First-principles data

BiAs2SbSe2Te4 (Pm) by MACE-MPA-0 (machine-learned potential) (remark: doubtful: it includes the strain energy of another functional's geometry) -> mixing energy relative to Bi3SbSe2Te4 and As3SbSe2Te4 in the R3m structure 11.95 meV/atom
rhombohedral NaAcPo2 (R-3m, rhombohedral) by GGA-PBEsol -> C13 16.38 GPa, C33 29.20 GPa, C44 13.84 GPa, ν_VRH 0.267, aggregate compressional wave velocity VP 2.402 km s⁻¹, isotropic aggregate VS 1.354 km s⁻¹
monoclinic AgCu2 (Cm, monoclinic) by r2SCAN meta-GGA -> a-axis lattice constant 3.946 Å, lattice parameter b 3.943 Å, lattice parameter c 15.64 Å
Pb3O4 (Pbam), In substituting for Pb (site 1 of 2), 1 in 12 by SOGGA (remark: doubtful: it includes the strain energy of another functional's geometry) -> substitutional energy -0.69 eV